{"compound": "gaseous Mo(C2Me2)(CO)5", "system": "name: (2-butyne)pentacarbonylmolybdenum", "method": "ωB97M-V//ωB97X-D3(BJ)", "C-centred 2p character of the orbital holding the additional electron in the fragmented anion [%]": 50, "O-centred 2p character of the orbital holding the additional electron in the fragmented anion [%]": 20, "Mo-centred 4d character of the orbital holding the additional electron in the fragmented anion [%]": 18, "proportion of the fragmented anion's extra-electron orbital not accounted for by shells occupied in the isolated atoms [%]": 6, "RMS radius of the excess-electron orbital in the fragmented anion [Å]": 2.3}